Calculations on Cl on O's site next to N on O's site in β-Ga2O3 [C2/m] with DFT-HSE06 (remark: Cl_O–N_O(+4) may not be converged) yield a metastable trap level Et − Ev (3+/4+) of 1.09 eV and a metastable trap depth Ec − Et (3+/4+) of 3.10 eV.

Calculations on N_O in rocksalt MgO with DFT-HSE06 yield a metastable trap level Et − Ev (2+/3+) of 0.45 eV, a metastable trap depth Ec − Et (2+/3+) of 6.09 eV, a metastable trap level Et − Ev (+/2+) of 0.12 eV and a metastable trap depth Ec − Et (+/2+) of 6.42 eV.